With r2SCAN, we obtain for N3≡Si• + NH2 near the polar-face Si3N4/GaN interface (1.0 Å into the amorphous Si3N4 from interface 2, the N face, (000-1), of GaN against Si3N4) (remark: one site in one model; the site was built around H, so may be tight; a lower structure may be missing; not checked against measurements) an energy released on binding a free NH2 radical (positive if bound), charge 0 throughout of 4.29 eV, a binding energy (positive if bound) relative to a free NH2 radical, Fermi level at mid-gap of GaN of 3.10 eV and a binding energy (positive if bound) relative to a free NH2 radical, Fermi level at the CBM of GaN of 4.28 eV. With HSE06 on r²SCAN geometries, we obtain for InGaZnO4:Br (R3m, 2.78% substitution on the O site, [Br] = 1.4×10²¹ cm⁻³) (crystal with Ga and Zn in separate layers, periodic array of neutral dopants, site beside 1 Ga and 3 Zn, at the undoped r2SCAN lattice, site symmetry m, no spin-orbit coupling) (remark: not checked against measurements) a valence-band shift ΔE_v relative to the undoped crystal, aligned at the host cores of -0.136 eV, an unfolded spectral weight of the valence band maximum of 79 %, a bromine character of the valence band edge of 7.0 %, a dopant-induced CB edge shift (host-core reference) of -0.156 eV, a band-unfolding weight of the CBM state of 97 % and a bromine character of the conduction band edge of 0.9 %. Calculations on the reaction HfH(NH2)(Cp)* → HfH(NH2)* + (Cp)* on Hf/N-terminated HfN(100) with harmonic transition-state theory on RPBE//rev-vdW-DF2 (remark: a much lower path may exist; DFT didn't follow the whole path) yield a log10 of the rate constant of the forward reaction in s⁻¹ at 200 °C of -5.3, a log10 of the rate constant of the forward reaction in s⁻¹ at 300 °C of -2.1, a log10 of the rate constant of the forward reaction in s⁻¹ at 400 °C of 0.2 and a log10 of the reverse rate constant in s⁻¹ at 300 °C, per site at unit coverages of 6.9. Calculations on the reaction HCOOH* → HCO* + OH* on Mo(110) precovered with 1.1 PhMe per nm² (1.75 nm² cell) with optB88-vdW//rev-vdW-DF2 (remark: not checked against measurements) yield a surface reaction energy ΔE, each adsorbate in its own cell of -1.44 eV. Calculations on a Ga atom (bonded to 6 O; 3.91 Å from the defect) at interstitial H (charge +1; as a hydroxyl; nearest metals Ga at 2.4 Å, In at 2.7 Å, Ga at 3.0 Å, Zn at 3.1 Å and Ga at 3.4 Å) in amorphous In-Ga-Zn-O (In:Ga:Zn = 1:4:1) with r2SCAN (remark: such values missed their lab check; a learned potential made the glass) yield a nuclear quadrupole coupling constant C_Q of ⁷¹Ga of 17.2 MHz and an EFG asymmetry parameter η of 0.70. Calculations on Na on C's site in C [Fd-3m] (net spin 2 μB at charge +1 and 3 μB at charge 0, in a metastable form at charge +1) with HISS (remark: may be a broken-symmetry spin state; such values missed their lab check) yield a vertical emission energy for radiative electron capture at charge state +1 of 3.95 eV, a vertical optical ionization energy, electron to the conduction band, initial charge state 0 of 4.08 eV, a photon energy of vertical emission on hole capture at charge 0, if radiative of 1.94 eV and a Franck-Condon photoionization energy for hole release from charge +1 of 2.06 eV. Calculations on an H atom (neighbours Ga at 1.56 Å (which has 3 O); nearest O at 2.77 and 2.84 Å) at an O vacancy holding one H (charge -1; as H on metal; the missing O was bonded to 1 In and 2 Ga; nearest metals Ga at 2.0 Å, Ga at 2.2 Å, In at 2.3 Å, In at 2.8 Å and In at 3.5 Å) in amorphous In-Ga-O with In:Ga = 1:1 with r2SCAN (remark: such values missed their lab check, which had only other elements; a learned potential made the glass; metals trap two of the electrons, and in HSE06 such forms are almost never as stable as charge +1; includes a lasting rearrangement of the glass) yield a ²H quadrupolar coupling constant (C_Q) of 0.075 MHz and an EFG asymmetry parameter η of 0.09. Calculations on the etch step (*GeH)(*Si)2Si(OH) + HF(g) → (*GeH)(*Si)SiF(OH) + *SiH (HF breaking the Si-Si back bond) on Si0.5Ge0.5(100) surface whose Si–Ge dimers bear OH on the Si end and H on the Ge end, on alternate sides of the row (at a site where one Si atom starts bonded to O at 1.66, Si at 2.35, Si at 2.37, Ge at 2.47 Å, 1.22 nm² cell) with rev-vdW-DF2//r²SCAN+rVV10 (remark: not checked against measurements; one random arrangement of the alloy) yield an initial-state adsorption energy E_ads (negative values indicate binding) of -0.63 eV and a reaction energy from the separated reactants to the product of -0.91 eV. Calculations on Ca on Hf's site next to Ta on Hf's site in monoclinic HfO2 [P21/c] (charge -2, spin 1/2, about C1 symmetry) with HSE06 yield a N↑ − N↓ summed over all Ca atoms of 0.00 electrons, a N↑ − N↓ summed over all Hf atoms of 0.08 electrons, a N↑ − N↓ summed over all O atoms of 0.25 electrons and a N↑ − N↓ summed over all Ta atoms of 0.67 electrons. Calculations on Ge-doped AlN (P63mc, 2.78% of Al sites substituted, 1.3×10²¹ cm⁻³) (periodic array of neutral dopants, at the undoped r2SCAN lattice, no spin-orbit coupling) with r2SCAN (remark: not checked against measurements; one dopant per cell can't show mixed charge states) yield a number of free carriers per dopant atom in the host bands of 0.00. Calculations on the protonolysis reaction MoHCl4(g) + H2(g) → MoH2Cl3(g) + HCl(g) with transition-state theory with Eckart tunneling on ωB97M-V//ωB97X-D3(BJ) (remark: this method missed its lab check on rates; a lower saddle may exist) yield a log10 of the fraction of collisions leading to reaction at 100 °C (high-pressure limit) of -16.8, a log10 of the fraction of collisions leading to reaction at 200 °C (high-pressure limit) of -14.0, a log10 of the fraction of collisions leading to reaction at 300 °C (high-pressure limit) of -12.1 and a log10 of the fraction of collisions leading to reaction at 400 °C (high-pressure limit) of -10.8. Calculations on an In atom (bonded to 5 O; 3.53 Å from the defect) at an O vacancy holding two H (charge 0; as two H on metals; the missing O was bonded to 4 Zn; nearest metals Zn at 1.8 Å, Zn at 2.1 Å, Zn at 2.4 Å, Zn at 2.8 Å and Ga at 3.4 Å) in amorphous In-Ga-Zn oxide (In:Ga:Zn = 1:3:6) with HSE06 on r²SCAN geometries (remark: such values missed their lab check, which had only other elements; a learned potential made the glass; the sign means little, as η is near 1) yield a ¹¹⁵In C_Q of -194 MHz. With r2SCAN, we obtain for a Zn atom (bonded to 4 O at 1.89 to 2.00 Å) in amorphous Ga-Zn-O with Ga:Zn = 1:1 (defect-free, quenched sample 8) (remark: such values missed their lab check; a learned potential made the glass) a ⁶⁷Zn NQCC (C_Q) of -17.8 MHz and an EFG asymmetry parameter η of 0.14. Calculations on a surface O atom (bonded to 2 Zn, and to Mo of the adsorbate; 1.8 Å below the adsorbate-free surface's top heavy atom) beside intact adsorbed MoO2Cl2 on fluorinated wurtzite ZnO(10-10) slab, 11.9 F per nm² (coverage 0.75 per nm²) with r²SCAN+rVV10 (remark: the surface is metastable, as it has a lower form; partly dissociated, with a bond stretched by over 18%; at best metastable, as a reacted form is lower; a bond of the surface opens) yield an O-Zn bond distance of 1.93 Å and a substrate–adsorbate bond distance d(O–Mo) of 1.91 Å. With RPBE//r²SCAN+rVV10, we obtain for the reaction C2H5* + H* → C2H6(g) (recombinative desorption) at two bonded surface atoms (Al-C2H5 and N-H) on otherwise clean AlN(11-20) (1.07 nm² cell) (remark: not checked against measurements) an E(separated products) − E(initial state) of 0.00 eV. With r²SCAN+rVV10, we obtain for SiH3(NMe2) adsorbed on Pt(111), with a quarter layer of O in fcc hollows (2×2) (coverage 0.94 per nm², intact) (remark: at best metastable, as a reacted form is lower in r2SCAN+rVV10) a shortest interfacial N-Pt bond, adsorbate N to substrate Pt of 2.26 Å, a largest Δd(Si-N) on adsorption of 0.102 Å, a largest Δd(C-N) on adsorption of 0.042 Å and a largest Δd(Si-H) on adsorption of -0.012 Å. With RPBE ΔSCF on r²SCAN+rVV10 geometries, we obtain for a surface Ta atom (bonded to 5 N, and to F of the adsorbate; 0.7 Å below the adsorbate-free surface's top heavy atom) beside intact adsorbed CHF3 on bare cubic TaN(100), distorted (coverage 0.65 per nm²) (remark: its lab check passed, but had no case like this; the thin slab distorts; the surface is metastable, as it has a lower form; the slab is probably too thin, so it may be 0.4 eV off) a Ta 4f7/2 chemical shift referenced to the substrate's own Ta 4f7/2 line of -0.13 eV. With RPBE//r²SCAN+rVV10, we obtain for the reaction Me* → CH2* + H* (ligand's decomposition on a metal; following CH4 → Me* + H) on unpassivated Al(111) surface (1.10 nm² cell) an activation energy E_a of 1.98 eV and a reverse barrier height E_b,rev of 0.86 eV. Calculations on the saddle point for O migration into the Si/Ti-terminated (210) surface of TiSi (axes b < c < a, the most weakly bound atom of an adsorbed layer of 10.3 O atoms/nm² (10 per cell), with the others left on the surface, between its most stable site on the surface and that up to 2.15 Å deep) with rev-vdW-DF2 yield a height of the oxygen atom over the uppermost atoms of the pristine surface of 0.13 Å, a nearest O–Ti separation of 1.84 Å, a nearest O–Si separation of 2.09 Å, a d(O–O) to the nearest other atom of the adlayer of 2.41 Å and a Bader charge of the oxygen atom of -1.22 e. With HSE06, we obtain for interstitial O in the HfO2/Si(001) interface region (0.6 Å into the Si from interface 1, the upper (001) face of Si against HfO2, bonded to 2 Si at charge 0, bonded to 1 Hf + 1 Si at charge -2) (remark: one site in one model; one charge is only metastable; not converged with the cell's size; its depth differs with its charge; this method missed its lab check; includes rebonding) a mass-weighted atomic displacement on charge capture or emission, ΔQ (0/-2) of 11.2 amu^½ Å. Calculations on the reaction Si-OH + HBr → Si-Br + H2O of one molecule with one Si-OH bond in SiO2 (amorphous, Si:OH = 6:1, model formula Si36O75H6) (mean over 3 typical bonds) with rev-vdW-DF2 on r²SCAN+rVV10 geometries (remark: the same calculation in r2SCAN+rVV10 missed its lab check on reaction energies; the glass is a bond-switching model; at some sites it includes a lasting rearrangement of the glass) yield an overall reaction energy from the separated molecule and glass to the reacted glass and gaseous by-product (negative if exothermic) of 0.53 eV. With r2SCAN, we obtain for a Ga atom (bonded to 4 O; 3.69 Å from the defect) at interstitial H (charge +1; as a hydroxyl; nearest metals Ga at 2.5 Å, Ga at 2.5 Å, Ga at 2.8 Å, Ga at 2.9 Å and Ga at 3.2 Å) in glassy Ga2O3 (remark: such values missed their lab check; a learned potential made the glass; includes a lasting rearrangement of the glass) a nuclear quadrupole coupling constant C_Q of ⁷¹Ga of 18.5 MHz and an EFG asymmetry parameter η of 0.76. Calculations on the gas-phase oxidative addition RhCl(CO)2 + Cl2 → RhCl3(CO)2 with ωB97M-V//ωB97X-D3(BJ) (remark: this method missed its lab check on transition metals' reaction enthalpies) yield a ΔH of reaction at 298 K of -142.7 kJ mol⁻¹, a Gibbs free energy change for the reaction at 100 °C and 1 bar of -85.7 kJ mol⁻¹, a Gibbs free energy change for the reaction at 200 °C and 1 bar of -70.0 kJ mol⁻¹, a Gibbs free energy change for the reaction at 300 °C and 1 bar of -54.5 kJ mol⁻¹ and a Gibbs free energy change for the reaction at 400 °C and 1 bar of -39.1 kJ mol⁻¹. Calculations on a nearest-neighbor C_{O}–Si_{Zr} pair in m-O2Zr (charge +3, spin 1/2, on the O site with 3 Zr at a mean 2.09 Å, about C1 symmetry, nucleus: Zr with 6 O at 2.02 to 2.26 Å and 1 C at 2.73 Å, 2.73 Å from the atom with the most spin) with HSE06 yield a f-orbital spin population in the atom's PAW sphere of 0.001 electrons. Calculations on gaseous SOCl2 (name: thionyl chloride) with binary-encounter-Bethe (BEB) theory on G0W0 levels//ωB97X-D3(BJ) (remark: not checked against measurements) yield an electron energy at the peak of the ionisation cross section of 76 eV. With rev-vdW-DF2, we obtain for the band of the N-C stretch of CH3 bonded to N (mixed with the N-C stretch of CH2 bonded to C and N; the highest in wavenumber of 3 such; one mode per cell) at the reacting site after the step O-H* + Hf(NEtMe)4 → O-Hf(NEtMe)3* + HNEtMe on amorphous SiO2 surface carrying 4.1 × 10¹⁴ OH/cm² (1.5 nm² cell) (remark: such values missed their lab check in r2SCAN+rVV10; one small patch, and a learned potential made the glass; the product may have lower forms) a band position (harmonic approximation) of 1150 1/cm. With r²SCAN+rVV10, we obtain for a gain peak (mostly the C-H stretch of CH3 bonded to N; the highest in wavenumber of 3 such) in the infrared difference spectrum (after less before, reacting groups only, field normal to the surface, 20 cm-1 line width) of the step SiMe3* → SiMe2* + Me* (earlier: SiMe3(NMe2) dissociates at its bond to NMe2) on Ru(0001) (clean) (1.0 nm² cell) (remark: not checked against measurements; the product may have lower forms) an integrated absorption intensity A gained per cell, as for one IR line of equal height of 2.0 km/mol. Calculations on germanium diffusion by exchange with a vacancy in Zr [P6_3/mmc] (on Zr's site, paired with a vacancy of Zr) with r2SCAN yield a magnetic moment of the germanium atom in the minimum-energy configuration of 0 μB, a defect relaxation volume in the ground state of -23.2 Å3 and a d_min(Ge-Zr) in the lowest-energy configuration of 3.02 Å. With RPBE, we obtain for W incorporated on an interfacial Al lattice site in a commensurate NiAl(110)/Ru(0001) heterostructure (one solute atom per 0.93 nm², matched at 8:15 surface cells, rotated by 30°, Ru strained by -0.2% and -2.2%) (remark: the same calculation in r2SCAN missed its lab check; an idealized interface, with no sites tried inside the Ru; the conductor would break within itself first) a Rice-Wang embrittlement energy per solute atom, signed negative for embrittlers and positive for cohesion enhancers, solute ending up on the Ru fracture surface of 2.14 eV. Calculations on EtCpH adsorbed on Al/Ru-terminated RuAl(110) (EtCpH: 1-ethylcyclopentadiene) with optB88-vdW//rev-vdW-DF2 (remark: the same calculation in rev-vdW-DF2 missed its lab check on binding energies) yield a ΔG of adsorption at 200 °C and a pressure of 10 Pa, harmonic adsorbate model of -0.63 eV, a ΔG of adsorption at 300 °C and a pressure of 10 Pa, harmonic adsorbate model of -0.33 eV and a ΔG of adsorption at 400 °C and a pressure of 10 Pa, harmonic adsorbate model of -0.03 eV. With r2SCAN, we obtain for a nearest-neighbor Zr_{B}–V_{B} pair in zinc-blende AsB (in the lowest form on its migration path) (remark: a rival form or path lies close; not checked against measurements) an Ω_rel for q = -2 with E_F at the valence-band maximum of 17.6 Å3 and a defect relaxation volume in charge state -2 at E_F = E_CBM of 19.9 Å3. Calculations on Sc-W co-doped Pbcn Hf0.5Zr0.5O2 (12.5 cat.% Sc, 6.25 cat.% W) (stress-free, one quasi-random Hf13Zr13Sc4W2O64 cell) with PBEsol (remark: not checked against measurements) yield a calculated electronic band gap (counting any defect levels) of 2.92 eV.